Computed values

Q: What does rev-vdW-DF2 give for the dissociation of adsorbed CH$_3$C(O)$_2$CHC(CH$_2$)O into adsorbed CH$_3$C(O)$_2$CC(CH$_2$)O and H on Mo(111) (remark: not checked against measurements)?
A: The ΔE$_{rxn}$ (species adsorbed separately) is -0.09 eV.

Task: estimate the rev-vdW-DF2 result for the reaction Ru(chd)* → Ru* + chd* on Ru(0001) (chd: 1,3-cyclohexadiene) (remark: this method puts whole depositions too far uphill).
Answer: ΔE$_{rxn}$ (species adsorbed separately) -0.15 eV